Relaxed structures from a DFT study of an O vacancy holding one H in amorphous In-Si-Zn oxide (In:Si:Zn = 3:1:2)

They can include metastable forms and reference structures, such as a clean host or a free molecule. Learned potentials proposed many of the starting structures, and made any amorphous part.

A periodic cell (HIn30O84Si10Zn20, charge +1), relaxed in r2SCAN:
145
Lattice="12.1843 0 0 0 12.1843 0 0 0 12.1843" pbc="T T T"
In 10.037 4.992 0.062
In 6.415 3.677 0.331
Zn 9.893 10.874 0.265
Zn 6.744 9.542 0.494
Zn 3.458 2.243 0.688
O 10.538 6.947 0.696
In 3.64 8.153 0.741
O 5.829 11.327 0.662
In 3.656 11.399 0.816
O 0.786 2.522 0.976
O 1.559 8.229 1.133
O 1.517 10.945 1.172
O 7.323 7.539 1.299
O 8.434 10.04 1.281
O 10.671 0.101 1.486
O 5.499 2.088 1.452
In 0.56 0.546 1.556
O 8.45 1.536 1.696
O 3.65 3.916 1.693
Zn 9.178 8.152 1.656
Zn 6.534 0.554 1.966
O 4.045 6.645 2.04
O 2.857 0.887 2.068
O 9.43 4.513 2.125
O 1.559 5.568 2.097
In 12.181 7.37 2.176
O 6.581 4.507 2.295
Si 3.131 5.303 2.299
O 3.885 9.744 2.272
In 0.298 3.899 2.382
Si 9.793 0.984 2.546
O 10.732 8.894 2.565
Zn 7.083 6.337 2.753
Zn 8.122 3.276 2.87
Zn 8.181 10.699 3.025
O 10.717 2.191 3.139
O 11.479 5.624 3.214
In 1.863 10.2 3.16
In 5.141 3.223 3.28
Si 9.883 5.344 3.462
O 6.496 11.609 3.558
O 8.944 6.649 3.677
O 0.674 11.982 3.674
O 9.19 0.077 3.756
O 3.493 5.127 3.896
O 0.78 8.615 3.928
O 6.947 2.435 4.092
O 0.983 2.964 4.136
Zn 4.126 7.001 4.088
In 4.94 10.311 4.068
In 2.452 1.086 4.159
O 6.025 6.674 4.361
O 8.537 9.539 4.533
In 10.729 9.509 4.485
O 3.188 11.243 4.565
O 3.822 2.59 4.798
O 9.736 4.425 4.78
O 3.603 8.526 5.075
In 7.598 0.759 5.203
In 11.014 2.86 5.197
In 2.172 4.201 5.333
H 5.513 4.433 5.426
O 6.072 9.373 5.553
Zn 0.077 12.052 5.627
Si 6.113 5.775 5.695
Zn 9.002 6.833 5.747
In 1.575 8.001 5.709
O 10.812 7.863 5.761
Si 7.658 9.665 5.89
O 2.446 6.14 6.049
O 10.931 10.784 6.051
O 1.888 0.738 6.207
O 5.726 0.789 6.212
O 8.986 2.058 6.199
O 7.623 5.518 6.176
O 11.54 1.423 6.579
O 0.161 4.02 6.62
O 7.66 11.148 6.564
Zn 2.7 11.208 6.615
Zn 8.163 3.727 6.718
O 8.211 8.447 6.837
O 1.427 9.749 6.847
In 4.698 2.467 6.856
O 5.214 6.435 6.891
In 4.641 8.535 6.964
O 2.868 3.519 7.277
Si 11.099 7.545 7.322
O 0.509 7.192 7.474
In 1.1 2.23 7.568
O 10.129 6.286 7.558
O 6.367 3.542 7.782
O 4.097 10.539 7.772
In 5.824 11.703 7.844
Zn 10.487 10.581 7.911
In 2.636 5.772 8.04
In 10.083 1.683 8.112
O 9.32 3.717 8.391
In 11.299 4.741 8.425
Zn 5.886 5.341 8.462
O 10.951 8.692 8.508
O 3.124 7.937 8.61
O 5.928 8.936 8.611
In 1.153 8.853 8.715
O 4.914 1.378 8.752
O 8.282 0.907 8.878
In 7.901 8.423 8.903
O 11.322 12.123 8.89
O 8.855 10.434 9.015
O 1.713 0.849 9.097
O 11.838 2.783 9.146
Zn 6.729 2.259 9.198
O 4.144 5.157 9.31
O 1.09 5.256 9.354
O 7.201 6.352 9.369
Zn 8.598 5.022 9.629
Si 8.208 11.703 9.774
Si 0.506 12.127 9.797
Zn 3.368 1.551 9.917
In 4.396 9.184 9.923
O 1.037 10.563 9.918
O 6.568 11.457 9.871
O 10.329 5.796 10.206
O 0.623 7.523 10.636
Si 3.816 4.819 10.873
Si 1.081 5.929 10.855
In 10.52 7.83 10.85
O 8.432 8.221 10.887
O 3.277 3.294 11.031
O 6.926 2.124 11.14
In 12.173 2.728 11.219
O 8.845 12.031 11.229
Zn 5.833 0.458 11.338
O 0.29 0.578 11.284
O 2.674 5.941 11.353
In 6.915 6.757 11.526
O 3.16 9.713 11.497
O 3.888 0.696 11.565
O 7.97 4.899 11.649
O 11.093 9.648 11.647
O 5.202 5.157 11.657
O 5.428 8.331 11.657
Zn 8.812 1.702 11.84
O 10.2 2.972 11.768
O 0.203 4.92 11.787
In 0.94 9.596 11.859

A periodic cell (HIn30O84Si10Zn20, charge +1), relaxed in HSE06:
145
Lattice="12.1843 0 0 0 12.1843 0 0 0 12.1843" pbc="T T T"
In 10.031 4.991 0.06
In 6.406 3.68 0.315
Zn 9.887 10.869 0.271
Zn 6.74 9.53 0.53
Zn 3.495 2.238 0.688
O 10.537 6.939 0.702
O 5.817 11.313 0.661
In 3.62 8.162 0.795
In 3.649 11.398 0.812
O 0.713 2.517 0.987
O 1.543 8.232 1.132
O 1.518 10.948 1.166
O 7.328 7.532 1.299
O 8.437 10.031 1.302
O 5.506 2.085 1.441
O 10.677 0.092 1.508
In 0.559 0.546 1.556
O 8.459 1.512 1.693
O 3.667 3.909 1.729
Zn 9.184 8.143 1.678
Zn 6.533 0.546 1.972
O 4.048 6.638 2.05
O 2.847 0.891 2.054
O 9.457 4.506 2.123
O 1.576 5.562 2.063
In 12.178 7.383 2.176
O 6.594 4.483 2.277
Si 3.137 5.299 2.312
O 3.874 9.755 2.279
In 0.333 3.915 2.382
Si 9.789 0.969 2.561
O 10.743 8.882 2.593
Zn 7.095 6.313 2.745
Zn 8.144 3.258 2.845
Zn 8.172 10.686 3.051
O 10.682 2.177 3.177
O 11.499 5.632 3.189
In 1.853 10.223 3.159
In 5.165 3.201 3.269
Si 9.908 5.349 3.448
O 6.478 11.591 3.555
O 8.958 6.643 3.658
O 0.686 12.005 3.654
O 9.171 0.067 3.764
O 3.451 5.149 3.913
O 0.807 8.626 3.934
In 2.457 1.107 4.144
O 6.96 2.414 4.062
O 0.988 2.987 4.134
Zn 4.138 6.993 4.103
In 4.929 10.31 4.079
O 6.032 6.644 4.352
In 10.728 9.488 4.504
O 3.187 11.26 4.528
O 8.55 9.526 4.551
O 3.839 2.594 4.781
O 9.778 4.459 4.782
O 3.614 8.524 5.083
In 7.611 0.775 5.207
In 11.01 2.877 5.201
In 2.17 4.205 5.346
H 5.505 4.438 5.454
O 6.081 9.344 5.522
Zn 0.057 12.08 5.594
Si 6.121 5.779 5.702
In 1.6 8.011 5.71
Zn 9.016 6.816 5.751
O 10.799 7.854 5.773
Si 7.651 9.658 5.891
O 10.95 10.778 6.035
O 2.436 6.14 6.073
O 1.871 0.751 6.175
O 5.775 0.853 6.235
O 8.985 2.075 6.202
O 7.628 5.515 6.174
O 7.628 11.144 6.547
O 11.528 1.438 6.573
O 0.165 4.011 6.628
Zn 2.691 11.218 6.569
Zn 8.146 3.725 6.755
O 1.443 9.746 6.845
In 4.702 2.49 6.859
O 5.234 6.466 6.885
O 8.193 8.452 6.855
In 4.656 8.563 6.964
O 2.864 3.502 7.261
Si 11.112 7.551 7.33
O 0.522 7.216 7.465
In 1.094 2.222 7.556
O 10.158 6.288 7.58
O 4.141 10.557 7.633
O 6.355 3.56 7.805
In 5.814 11.73 7.829
Zn 10.496 10.585 7.902
In 10.092 1.705 8.11
In 2.61 5.788 8.052
O 9.33 3.729 8.399
In 11.301 4.733 8.426
Zn 5.867 5.363 8.467
O 10.976 8.706 8.501
O 3.11 7.95 8.622
O 4.902 1.385 8.741
In 1.146 8.876 8.705
O 5.889 8.927 8.657
O 8.313 0.927 8.882
In 7.874 8.446 8.91
O 11.327 12.128 8.88
O 8.849 10.442 8.998
O 1.709 0.846 9.081
O 11.839 2.78 9.142
Zn 6.718 2.243 9.199
O 4.118 5.161 9.302
O 1.071 5.266 9.342
O 7.188 6.365 9.382
Zn 8.608 5.056 9.627
O 6.582 11.491 9.834
Si 8.219 11.716 9.756
Si 0.504 12.133 9.788
Zn 3.362 1.538 9.918
O 1.033 10.567 9.925
In 4.383 9.045 9.987
O 10.331 5.805 10.221
O 0.615 7.514 10.642
Si 1.065 5.922 10.85
Si 3.804 4.81 10.867
In 10.521 7.824 10.872
O 8.437 8.215 10.87
O 3.285 3.285 11.035
O 6.918 2.123 11.145
In 12.136 2.721 11.221
O 8.845 12.019 11.218
Zn 5.835 0.437 11.331
O 0.29 0.592 11.267
O 2.658 5.923 11.338
In 6.931 6.758 11.535
O 3.16 9.683 11.512
O 3.892 0.678 11.561
O 5.195 5.142 11.637
O 10.172 2.984 11.741
O 7.964 4.908 11.659
O 5.412 8.286 11.704
O 11.098 9.632 11.667
Zn 8.803 1.691 11.839
O 0.195 4.902 11.77
In 0.94 9.595 11.859

A periodic cell (In30O85Si10Zn20), relaxed in r2SCAN:
145
Lattice="12.1843 0 0 0 12.1843 0 0 0 12.1843" pbc="T T T"
In 10.062 4.999 0.034
Zn 9.884 10.868 0.259
In 6.431 3.697 0.383
Zn 6.725 9.589 0.515
Zn 3.514 2.26 0.717
O 10.556 6.951 0.7
In 3.643 8.161 0.745
O 5.83 11.36 0.735
In 3.667 11.416 0.823
O 0.717 2.547 0.989
O 1.555 8.251 1.153
O 1.521 10.945 1.157
O 7.317 7.536 1.332
O 8.439 10.022 1.276
O 10.698 0.069 1.479
In 0.574 0.553 1.524
O 5.46 2.134 1.454
O 8.504 1.516 1.65
O 3.65 3.946 1.717
Zn 9.177 8.145 1.659
O 2.813 0.888 2.032
O 1.485 5.558 1.987
O 3.997 6.648 2.044
O 9.53 4.514 2.101
Zn 6.526 0.706 2.189
In 12.182 7.367 2.188
Si 3.054 5.318 2.27
O 3.868 9.735 2.268
In 0.227 3.902 2.409
O 6.663 4.494 2.352
Si 9.802 0.941 2.531
O 10.73 8.895 2.572
Zn 7.065 6.349 2.792
Zn 8.208 3.252 2.872
Zn 8.134 10.666 3.016
In 1.841 10.183 3.136
O 10.684 2.159 3.154
O 11.489 5.66 3.313
In 5.162 3.305 3.399
Si 9.888 5.358 3.465
O 6.47 11.523 3.595
O 9.195 0.022 3.732
O 8.94 6.654 3.67
O 0.651 11.963 3.662
O 6.959 2.141 3.805
O 3.31 5.185 3.88
O 0.776 8.607 3.942
In 2.413 1.05 4.14
Zn 4.095 6.958 4.125
In 4.909 10.247 4.08
O 0.895 2.968 4.15
O 5.994 6.65 4.387
In 10.714 9.535 4.484
O 8.527 9.536 4.552
O 3.166 11.218 4.556
O 3.696 2.547 4.734
O 9.657 4.368 4.72
O 3.614 8.518 5.094
In 7.637 0.744 5.221
In 10.996 2.86 5.204
In 2.142 4.181 5.334
O 5.542 4.22 5.389
O 6.075 9.354 5.577
Zn 0.067 12.049 5.643
Si 6.102 5.702 5.703
Zn 8.963 6.894 5.744
In 1.58 8.004 5.723
O 10.77 7.894 5.767
Si 7.648 9.685 5.91
O 2.424 6.142 6.067
O 10.911 10.796 6.064
O 1.843 0.701 6.204
O 5.778 0.916 6.211
O 8.968 2.099 6.203
O 7.631 5.583 6.219
O 11.524 1.43 6.596
O 0.157 4.019 6.612
Zn 2.71 11.201 6.613
O 7.636 11.174 6.569
In 4.812 2.669 6.77
Zn 8.176 3.785 6.774
O 5.198 6.398 6.904
O 8.22 8.491 6.872
O 1.429 9.754 6.86
In 4.67 8.514 6.981
O 2.881 3.538 7.276
Si 11.072 7.565 7.324
O 0.481 7.223 7.468
In 1.125 2.221 7.559
O 10.133 6.285 7.553
O 4.133 10.558 7.76
In 5.781 11.831 7.84
O 6.478 3.616 7.929
Zn 10.493 10.596 7.932
In 2.723 5.747 8.028
In 10.095 1.71 8.133
O 9.388 3.741 8.402
In 11.344 4.767 8.415
Zn 5.931 5.408 8.496
O 10.916 8.699 8.523
O 3.141 7.947 8.613
O 5.927 8.886 8.645
O 4.914 1.479 8.713
In 1.167 8.84 8.72
O 8.294 0.94 8.895
In 7.918 8.457 8.935
O 11.339 12.135 8.904
O 8.844 10.464 9.015
O 1.742 0.849 9.099
O 11.891 2.801 9.138
Zn 6.714 2.288 9.272
O 4.192 5.171 9.347
O 1.135 5.297 9.324
O 7.253 6.395 9.408
Zn 8.617 5.028 9.629
Si 8.191 11.73 9.773
Si 0.533 12.133 9.797
Zn 3.405 1.578 9.915
In 4.407 9.209 9.931
O 1.048 10.563 9.912
O 6.549 11.505 9.866
O 10.342 5.83 10.197
O 0.646 7.542 10.63
Si 1.108 5.946 10.832
Si 3.844 4.836 10.905
In 10.528 7.846 10.852
O 8.446 8.263 10.925
O 3.295 3.315 11.056
O 6.943 2.138 11.191
In 0.013 2.743 11.208
O 8.835 12.029 11.231
O 0.321 0.589 11.284
Zn 5.877 0.478 11.442
O 2.693 5.963 11.358
O 3.163 9.716 11.496
O 3.911 0.7 11.554
In 6.936 6.782 11.554
O 11.103 9.662 11.638
O 10.205 2.989 11.691
O 0.211 4.928 11.727
O 7.983 4.915 11.665
O 5.22 5.181 11.702
O 5.441 8.357 11.678
Zn 8.835 1.705 11.84
In 0.948 9.598 11.855

A periodic cell (HIn30O84Si10Zn20, net moment 1 μB), relaxed in r2SCAN:
145
Lattice="12.1843 0 0 0 12.1843 0 0 0 12.1843" pbc="T T T"
In 6.408 3.762 0.214
Zn 9.848 10.914 0.179
Zn 6.748 9.717 0.348
Zn 3.445 2.377 0.639
O 5.805 11.441 0.58
O 10.522 6.944 0.69
In 3.654 8.169 0.795
In 3.625 11.439 0.772
O 0.651 2.586 0.999
O 1.486 11.007 1.075
O 8.385 10.085 1.214
O 5.533 2.127 1.335
O 7.377 7.457 1.375
O 1.576 8.383 1.374
O 10.687 0.025 1.452
In 0.542 0.593 1.497
O 8.476 1.478 1.632
Zn 9.16 8.209 1.577
Zn 6.544 0.575 1.905
O 2.773 1.008 1.892
O 3.728 3.977 1.932
O 1.481 5.531 1.881
O 3.971 6.652 2.117
O 6.877 4.441 2.164
O 9.867 4.503 2.19
In 12.142 7.413 2.18
O 3.954 9.791 2.223
In 0.133 3.98 2.356
Si 3.003 5.333 2.392
Si 9.786 0.876 2.496
O 10.681 8.887 2.529
Zn 8.397 3.245 2.75
Zn 7.163 6.273 2.831
In 1.856 10.227 3.022
Zn 8.079 10.671 2.973
O 10.662 2.096 3.113
In 5.397 3.238 3.187
O 11.621 5.794 3.499
O 6.475 11.69 3.541
Si 10.052 5.345 3.613
O 0.672 12.113 3.711
O 9.196 12.154 3.703
O 8.954 6.499 3.852
In 2.443 1.302 3.979
O 3.027 5.37 4.029
O 0.665 8.85 3.985
O 7.216 2.515 4.076
O 0.941 3.034 4.088
Zn 4.145 7.007 4.12
In 4.933 10.363 4.146
O 3.174 11.448 4.19
O 5.872 6.072 4.325
O 8.582 9.426 4.356
In 10.708 9.57 4.438
O 4.042 2.559 4.549
O 9.919 4.288 4.835
In 11.164 2.566 5.135
O 3.519 8.492 5.085
O 6.185 8.906 5.104
In 7.681 0.737 5.157
In 1.762 4.487 5.421
Si 7.627 9.479 5.659
Zn 0.158 11.795 5.659
Si 6.104 5.52 5.823
O 10.876 8.038 5.834
In 1.467 8.281 5.763
H 5.58 4.116 5.905
Zn 9.106 6.815 5.872
O 9.252 1.932 6.132
O 10.745 10.835 6.057
Zn 2.971 11.5 6.207
O 2.533 1.177 6.259
O 7.651 5.414 6.271
O 1.908 6.352 6.28
O 4.66 10.67 6.348
O 7.503 10.977 6.279
Zn 8.63 3.761 6.362
O 6.181 1.183 6.538
O 1.459 10.361 6.518
O 11.859 1.25 6.595
In 4.377 2.287 6.633
O 0.067 3.915 6.619
O 8.145 8.353 6.725
In 4.827 8.545 6.815
O 5.208 6.346 6.922
O 2.851 3.784 7.165
O 10.478 6.319 7.434
Si 11.128 7.809 7.428
In 1.235 2.304 7.601
O 0.511 8.131 7.738
In 5.835 11.634 7.749
Zn 10.333 10.624 7.898
In 10.177 1.721 8.088
In 2.76 5.962 8.069
O 9.386 3.776 8.24
O 3.333 8.123 8.416
In 11.359 4.781 8.458
O 6.007 9.236 8.457
In 1.879 9.717 8.465
O 4.772 1.531 8.629
Zn 5.917 5.366 8.629
O 10.319 8.661 8.581
In 7.99 8.555 8.841
O 8.291 1.107 8.869
O 8.655 10.636 8.886
O 3.664 10.906 8.913
O 1.534 0.739 9.009
Zn 6.57 2.29 9.047
O 11.111 12.153 8.966
O 11.904 2.83 9.134
O 1.105 5.496 9.302
O 7.243 6.498 9.335
O 4.17 5.287 9.407
Zn 8.553 5.008 9.529
Zn 3.384 0.564 9.623
Si 8.123 11.897 9.724
O 6.483 11.695 9.817
Si 0.321 12.16 9.824
In 4.547 9.316 9.969
O 0.807 10.597 9.965
O 10.265 5.837 10.134
In 10.495 7.882 10.804
Si 1.068 6.018 10.87
O 0.498 7.535 10.905
O 8.397 8.37 10.902
O 6.902 2.229 11.043
Si 3.832 4.996 10.995
In 12.174 2.784 11.216
O 8.778 12.093 11.192
O 0.182 0.658 11.286
Zn 5.748 0.657 11.337
O 3.321 3.521 11.267
O 2.666 6.136 11.366
O 3.804 0.712 11.48
In 6.995 6.857 11.549
O 3.101 9.597 11.519
O 7.992 4.96 11.566
O 10.164 3.022 11.697
O 0.193 4.9 11.673
O 5.504 8.444 11.667
O 11.057 9.652 11.707
Zn 8.768 1.773 11.76
O 5.231 5.39 11.751
In 0.919 9.506 11.851
In 10.052 5.04 12.164

A periodic cell (HIn30O84Si10Zn20, net moment 1 μB), relaxed in HSE06:
145
Lattice="12.1843 0 0 0 12.1843 0 0 0 12.1843" pbc="T T T"
In 6.387 3.774 0.197
Zn 9.85 10.908 0.185
Zn 6.728 9.714 0.391
Zn 3.469 2.369 0.634
O 5.792 11.444 0.597
O 10.519 6.929 0.687
In 3.641 8.193 0.822
In 3.615 11.446 0.782
O 0.604 2.568 0.999
O 1.485 11.013 1.087
O 8.384 10.086 1.228
O 5.53 2.134 1.326
O 7.372 7.466 1.358
O 1.558 8.392 1.385
O 10.691 0.022 1.47
In 0.539 0.591 1.524
O 8.489 1.476 1.624
Zn 9.161 8.208 1.568
Zn 6.54 0.584 1.918
O 2.769 1.014 1.899
O 3.732 3.992 1.933
O 1.505 5.54 1.874
O 3.972 6.672 2.12
In 12.127 7.406 2.15
O 6.83 4.441 2.15
O 9.799 4.491 2.174
O 3.94 9.808 2.235
In 0.203 3.981 2.356
Si 3.02 5.349 2.393
Si 9.792 0.888 2.501
O 10.682 8.853 2.556
Zn 8.355 3.24 2.715
Zn 7.165 6.268 2.807
In 1.852 10.238 3.033
Zn 8.098 10.677 2.993
O 10.675 2.094 3.121
In 5.378 3.228 3.174
O 11.607 5.758 3.419
O 6.475 11.682 3.542
Si 10.037 5.325 3.579
O 0.696 12.122 3.709
O 9.184 12.181 3.707
O 8.958 6.489 3.833
In 2.453 1.295 3.986
O 7.185 2.485 4.027
O 3.028 5.379 4.027
O 0.68 8.867 4.013
O 0.963 3.046 4.094
Zn 4.149 7.011 4.135
In 4.938 10.385 4.165
O 3.178 11.443 4.203
O 5.893 6.123 4.325
O 8.59 9.442 4.384
O 4.04 2.558 4.547
In 10.716 9.523 4.457
O 9.937 4.299 4.826
In 11.172 2.587 5.127
O 3.538 8.497 5.115
O 6.186 8.95 5.123
In 7.686 0.766 5.151
In 1.793 4.478 5.436
Si 7.628 9.51 5.678
Zn 0.156 11.796 5.657
Si 6.12 5.548 5.809
O 10.847 7.998 5.841
In 1.5 8.286 5.771
H 5.588 4.149 5.868
Zn 9.095 6.836 5.854
O 9.257 1.952 6.126
O 10.777 10.795 6.052
Zn 2.973 11.494 6.223
O 2.535 1.174 6.254
O 7.662 5.43 6.258
O 1.93 6.349 6.279
O 7.509 11.01 6.288
Zn 8.663 3.791 6.38
O 4.676 10.693 6.38
O 6.189 1.22 6.519
O 1.473 10.353 6.537
O 11.854 1.262 6.573
In 4.37 2.281 6.628
O 0.088 3.912 6.62
O 8.139 8.38 6.739
In 4.837 8.568 6.835
O 5.23 6.373 6.906
O 2.856 3.761 7.164
Si 11.128 7.787 7.431
O 10.493 6.3 7.457
In 1.229 2.293 7.59
O 0.512 8.125 7.714
In 5.852 11.686 7.738
Zn 10.341 10.606 7.896
In 10.18 1.723 8.072
In 2.726 5.988 8.088
O 9.4 3.772 8.249
O 3.319 8.122 8.416
In 11.364 4.764 8.465
O 5.995 9.201 8.489
In 1.864 9.71 8.476
O 4.779 1.471 8.601
Zn 5.891 5.416 8.609
O 10.331 8.647 8.58
In 7.983 8.554 8.848
O 8.309 1.099 8.863
O 8.661 10.625 8.886
O 3.63 10.868 8.94
O 11.116 12.157 8.939
O 1.529 0.737 9.001
Zn 6.568 2.274 9.051
O 11.906 2.82 9.128
O 1.089 5.498 9.306
O 7.245 6.493 9.338
O 4.147 5.293 9.389
Zn 8.568 5.023 9.539
Zn 3.377 0.534 9.621
Si 8.136 11.891 9.713
O 6.497 11.704 9.794
Si 0.314 12.163 9.81
In 4.529 9.3 9.978
O 0.789 10.597 9.964
O 10.28 5.826 10.153
In 10.504 7.866 10.806
Si 1.058 6 10.879
O 0.498 7.519 10.927
O 8.416 8.343 10.886
O 6.888 2.228 11.047
Si 3.834 4.995 10.979
In 12.131 2.769 11.216
O 8.785 12.084 11.181
Zn 5.75 0.638 11.336
O 0.167 0.66 11.267
O 3.375 3.51 11.258
O 2.656 6.107 11.358
O 3.804 0.689 11.479
In 6.995 6.867 11.542
O 3.088 9.583 11.535
O 7.98 4.97 11.577
O 10.137 3.032 11.67
O 0.196 4.874 11.676
O 5.235 5.401 11.719
O 5.495 8.451 11.674
O 11.06 9.626 11.729
Zn 8.755 1.764 11.754
In 0.916 9.512 11.859
In 10.032 5.033 12.173

A periodic cell (HIn30O84Si10Zn20, charge -1), relaxed in r2SCAN:
145
Lattice="12.1843 0 0 0 12.1843 0 0 0 12.1843" pbc="T T T"
In 6.412 3.751 0.223
Zn 9.848 10.918 0.166
Zn 6.747 9.712 0.339
Zn 3.46 2.387 0.645
O 5.801 11.441 0.573
O 10.53 6.934 0.684
In 3.653 8.175 0.794
In 3.626 11.444 0.772
O 0.649 2.59 1.003
O 1.484 11.008 1.084
O 8.387 10.085 1.203
O 10.692 0.025 1.448
O 5.512 2.138 1.369
O 7.375 7.457 1.356
O 1.572 8.385 1.379
In 0.546 0.597 1.508
O 8.484 1.482 1.631
Zn 9.16 8.204 1.555
Zn 6.533 0.582 1.889
O 2.77 1.016 1.899
O 1.461 5.534 1.875
O 3.704 3.986 1.952
O 3.957 6.661 2.118
O 6.871 4.445 2.17
O 9.875 4.494 2.191
In 12.139 7.405 2.174
O 3.948 9.799 2.23
In 0.122 3.974 2.369
Si 2.984 5.348 2.393
Si 9.791 0.879 2.492
O 10.678 8.876 2.527
Zn 8.389 3.251 2.743
Zn 7.152 6.283 2.819
In 1.862 10.231 3.036
Zn 8.081 10.666 2.963
O 10.676 2.089 3.118
In 5.389 3.256 3.21
O 11.614 5.797 3.505
O 6.479 11.684 3.52
Si 10.045 5.345 3.612
O 0.678 12.109 3.717
O 9.203 12.15 3.695
O 8.945 6.498 3.833
In 2.449 1.312 3.991
O 2.995 5.41 4.029
O 0.667 8.85 3.999
O 7.213 2.511 4.058
O 0.942 3.037 4.095
Zn 4.158 7.016 4.123
In 4.937 10.377 4.164
O 3.183 11.463 4.202
O 5.876 6.086 4.323
O 8.586 9.435 4.357
In 10.712 9.566 4.436
O 4.005 2.62 4.569
O 9.911 4.292 4.837
In 7.684 0.739 5.139
In 11.158 2.576 5.148
O 3.53 8.509 5.076
O 6.192 8.922 5.1
In 1.794 4.477 5.436
Si 7.632 9.496 5.662
Zn 0.17 11.79 5.672
Si 6.082 5.54 5.838
O 10.819 8.025 5.822
In 1.499 8.273 5.766
H 5.574 4.132 5.869
Zn 9.08 6.82 5.86
O 9.239 1.94 6.126
O 10.76 10.82 6.064
Zn 2.994 11.511 6.231
O 2.54 1.184 6.266
O 7.641 5.432 6.259
O 1.917 6.343 6.308
O 7.52 10.993 6.278
O 6.12 1.15 6.427
Zn 8.618 3.776 6.388
O 4.673 10.667 6.373
O 1.476 10.37 6.51
O 11.851 1.247 6.596
O 0.092 3.907 6.615
In 4.399 2.307 6.66
O 8.134 8.362 6.726
In 4.845 8.537 6.823
O 5.146 6.354 6.895
O 2.876 3.779 7.192
O 10.496 6.304 7.428
Si 11.111 7.803 7.411
In 1.238 2.293 7.604
O 0.489 8.158 7.7
In 5.829 11.7 7.762
Zn 10.31 10.615 7.896
In 10.156 1.717 8.092
In 2.873 5.955 8.055
O 9.455 3.776 8.222
O 3.321 8.134 8.406
In 11.401 4.786 8.459
O 6.001 9.233 8.464
In 1.861 9.714 8.463
O 4.809 1.428 8.617
O 10.307 8.643 8.577
Zn 6.043 4.97 8.742
In 7.958 8.517 8.847
O 8.265 1.1 8.858
O 8.652 10.618 8.893
O 3.626 10.885 8.93
O 1.529 0.721 9.006
O 11.104 12.154 8.962
Zn 6.549 2.549 9.07
O 11.938 2.831 9.139
O 1.157 5.518 9.28
O 7.186 6.474 9.328
Zn 8.541 4.999 9.501
O 4.235 5.353 9.454
Zn 3.381 0.543 9.619
Si 8.117 11.893 9.715
O 6.487 11.645 9.835
Si 0.311 12.155 9.823
In 4.538 9.302 9.96
O 0.779 10.586 9.965
O 10.258 5.831 10.123
Si 1.089 6.026 10.848
In 10.494 7.876 10.788
O 0.502 7.54 10.889
O 8.399 8.356 10.905
Si 3.853 5.024 11.013
O 6.902 2.198 11.084
In 0.004 2.786 11.215
O 8.797 12.096 11.177
Zn 5.742 0.639 11.29
O 0.183 0.654 11.285
O 3.345 3.541 11.271
O 2.673 6.152 11.388
O 3.797 0.718 11.481
In 6.98 6.841 11.519
O 3.095 9.602 11.524
O 0.207 4.905 11.639
O 7.997 4.948 11.58
Zn 8.765 1.775 11.747
O 10.177 3.013 11.697
O 5.496 8.445 11.667
O 11.053 9.637 11.72
O 5.233 5.396 11.815
In 0.916 9.506 11.855
In 10.052 5.035 12.149
